Within r²SCAN, N solute atom at the [001] symmetric tilt Σ5 (210) grain boundary in face-centred cubic Rh (areal solute density 1/0.81 nm⁻²) (remark: this method missed its lab check) is found to have a solute trapping energy at the most stable trap site relative to an interstitial site in bulk Rh, negative if trapped of -1.19 eV.